monoclinic gallium sesquioxide, nearest-neighbor C(O)–H(i) pair, charge +3, at a 3-fold site of O, C1 but nearly Cs symmetry, local vibrational mode: the 5th highest of 5 by DFT-r2SCAN (remark: its lab check passed, but had no case like this; may lie within the host's longitudinal optical band) -> harmonic vibrational wavenumber 827 cm^-1
layered hexagonal (held flat) Al0.83Sc0.17N with compensating vacancies on 2.08% of the cation sites and compensating vacancies on 2.08% of the N sites, unstressed, disorder represented by a single Al39Sc8N47 quasirandom cell by DFT-r2SCAN (remark: not checked against measurements) -> ΔE vs. wurtzite (B4) 124.3 meV per formula unit
gaseous Rh(Me-amd)2⁺, singlet, cation of: bis(N,N'-dimethylacetamidinato)rhodium by r²SCAN-D4//ωB97X-D3(BJ) (remark: a ground state's spin is unsure) -> singlet–triplet electronic energy gap (ET − ES) 0.16 eV
RuAl ALD (thermal, substrate: Al-terminated RuAl(100), pulse 1: RuO4, pulse 2: Al(N(CH3)2)3, pulse 3: H2), doses: 10 Pa for 2 s then 100 Pa for 10 s then 100 Pa for 10 s, with 5 s purges by a mean-field microkinetic model on r²SCAN+rVV10//rev-vdW-DF2 (worse than guessing on published processes) (remark: this model missed its lab check; saturation is unsure, as dense layers rebuild the surface; no growth of RuAl, with solid Al2O3 favoured; that may be false, as this functional puts deposition too far uphill; the co-reactant alone keeps depositing its own metal) -> net Al GPC at 300 °C 0.00 atoms/nm², net Ru GPC at 300 °C 0.00 atoms/nm²
disordered RuO2 layer on Ru(0001), with 3.8 OH per nm² (a model of ruthenium's native oxide), reaction WF6 → WF5* + F* (with further changes of bonds), 1.57 nm² cell, gas at 10 Pa by transition-state theory on rev-vdW-DF2//r²SCAN+rVV10 (remark: this method missed its lab check on sticking probabilities; its electronic state is in doubt; one patch of a glass that a learned potential made; other bonds change too) -> lg(k_rev/s⁻¹), T = 250 °C 2.4
amorphous SiO2 with 4.1 OH groups/nm², N atom (in a molecule with no bond to the surface; bonded to 2 H and C; accepting an H bond from O) of intact adsorbed aniline, coverage 0.69 × 10¹⁴ cm⁻² by PBEsol ΔSCF on r²SCAN+rVV10 geometries (remark: its lab check passed, but had no case like this; one small patch, and a learned potential made the glass; the surface is metastable, as it has a lower form) -> BE(N 1s) relative to E_vac of the surface prior to adsorption (single-line experimental calibration) 405.28 eV
2H-tungsten(IV) selenide, nearest-neighbor V(Se)–V(W) pair, 2H polytype, at the measured lattice, charge 0, atom: W with 5 Se at 2.41 to 2.59 Å and 1 W at 2.90 Å, 2.4 Å from the defect by HSE06 ΔSCF on r²SCAN geometries (remark: such values missed their lab check, which had only other elements) -> W 4f XPS chemical shift relative to the defect-free host 0.06 eV
β-trisilicon tetranitride, Sb(Si), net magnetization 1 μB (q = 0), 0 μB (q = -1), metastable geometry for q = 0 by DFT-r2SCAN (remark: it has rearranged away from the named sites; one charge is never the lowest (negative U)) -> ΔQ in the one-dimensional configuration coordinate diagram (0/-1) 1.08 amu^½ Å, maximum atomic displacement between charge states 0 and -1 0.10 angstrom
the second intermediate in the aqueous cleavage of the Si-N bond of Si(OSiH3)2(NH2)-NHSiH3 (a cluster model of silicon oxynitride) by water (helped by H3PO4), 3 further explicit waters, etchant at 1 mol/L, associative path; at this point: adduct by B3LYP-D4/C-PCM -> length of the Si–N bond to the leaving group 1.964 angstrom
Cu(C2H4) + Cl⁺ + 2e⁻ channel in the electron ionization of gas-phase CuCl(C2H4) by PBE0-D3(BJ)//ωB97X-D3(BJ) (remark: not checked against measurements) -> reaction threshold energy from thermochemistry at 0 K 18.05 eV
aqueous cleavage of the Si-N bond of SiCl(OH)2-NHSiH3 (a cluster model of nitride with leftover Cl) by water, pure water, 3 explicit water molecules added, via the associative pathway by PBE0-D3(BJ)/SMD//B3LYP-D4 (remark: this method missed its lab check) -> ΔG of the reactant complex vs. separated reactants (25 °C) 4.4 kJ/mol, ΔG of TS1 for Si-O bond formation at 25 °C with respect to the separate reactants 44.8 kJ/mol, G(first intermediate, adduct) − G(separated reactants) at 25 °C 26.2 kJ/mol, ΔG(IM2) relative to isolated reactants (adduct, T = 25 °C) 53.7 kJ/mol, ΔG(separated reactants → adduct IM3) at 25 °C -7.8 kJ/mol, G_rel of the 4th TS (Si–N bond-breaking step, 25 °C, separated reactants as reference) 12.6 kJ/mol
the reactant complex of the gas-phase reaction HfI4 + Si(OCH3)(OSiH3)3 → Hf(CH3O)I3 + SiI(OSiH3)3, singlet; second reactant: a molecular model of a methoxy group; surface modeled: silica by ωB97X-D3(BJ) -> ΔS(298 K, 1 bar) relative to separated reactants -227.2 J/(mol K), additional inter-reactant Hf–O bond distance 2.33 angstrom, Hf–O Mayer BO (additional inter-reactant bond) 0.29, Hirshfeld charge of the first reactant fragment -0.22 e
CH3NH2 on Hf/N-terminated HfN(100) by rev-vdW-DF2 (remark: the program warned about an electronic state) -> shortest N-Hf distance (adsorbate N, surface Hf) 2.38 angstrom, intra-adsorbate C–H bond length 1.10 angstrom, intra-adsorbate C–N bond length 1.48 angstrom, intra-adsorbate N–H bond length 1.03 angstrom
amorphous Al2O3 with 7.2 F per nm², top Al atom (originally bonded to 2 O and 2 F) carrying 3 Cl (the surface has 3 F fewer), 1.11 nm² cell by r²SCAN+rVV10 (remark: a state may be metastable; one patch of a glass that a learned potential made; the surface is metastable, as it has a lower form) -> Bader net atomic charge (NAC) of Al 2.50 e, overall QTAIM (Bader) charge of the ligands -2.46 e, outward relaxation of the Al atom 0.91 angstrom, shortest Al–surface bond length 1.82 angstrom, remaining surface coordination of the Al atom, ligands excluded 1
gas-phase ion-pair formation e⁻ + acac → CH3CCHC(O)CH3⁺ + O⁻ + e⁻, parent molecule: the neutral radical of the acetylacetonato ligand by ωB97M-V//ωB97X-D3(BJ) (remark: not checked against measurements) -> reaction threshold energy from thermochemistry at 0 K 11.43 eV
tetragonal germanium(IV) oxide, nearest-neighbor V(O)–V(O) pair, most stable configuration of each charge state by DFT-HSE06 (remark: the supercell may bias an open shell's anisotropy; not checked against measurements) -> Fermi level above EV at which the stable charge state changes between +1 and 0, for a hydrostatic volume change of +1.5% 3.086 eV, ε(+1/0) − E_VBM under [100] uniaxial stress at +1% strain 3.071 eV